DFT results

DFT (r2SCAN) gives magnesia (P63/mmc) (at 300 K) a phonon thermal conductivity in the a direction inside one 100 nm grain of 21 W m⁻¹ K⁻¹, a phonon thermal conductivity in the b direction inside one 100 nm grain of 21 W m⁻¹ K⁻¹ and a lattice thermal conductivity κL of an individual 100 nm crystallite along the c axis of 11 W m⁻¹ K⁻¹. r²SCAN+rVV10 gives praseodymium oxybromide (P4/nmm) (at 300 K) a phonon thermal conductivity in the a direction inside one 100 nm grain of 6.2 W m⁻¹ K⁻¹, a phonon thermal conductivity in the b direction inside one 100 nm grain of 6.2 W m⁻¹ K⁻¹ and a lattice thermal conductivity κL of an individual 100 nm crystallite along the c axis of 1.7 W m⁻¹ K⁻¹. r²SCAN+rVV10 predicts that AlLa3S6 (Cmc21) (at 300 K) has a phonon thermal conductivity in the a direction inside one 100 nm grain of 1.8 W m⁻¹ K⁻¹, a phonon thermal conductivity in the b direction inside one 100 nm grain of 1.6 W m⁻¹ K⁻¹ and a lattice thermal conductivity κL of an individual 100 nm crystallite along the c axis of 2.1 W m⁻¹ K⁻¹. r²SCAN+rVV10 gives GaSiPS (P3m1) (at 600 K) a phonon thermal conductivity in the a direction inside one 100 nm grain of 15 W m⁻¹ K⁻¹, a phonon thermal conductivity in the b direction inside one 100 nm grain of 15 W m⁻¹ K⁻¹ and a lattice thermal conductivity κL of an individual 100 nm crystallite along the c axis of 0.67 W m⁻¹ K⁻¹.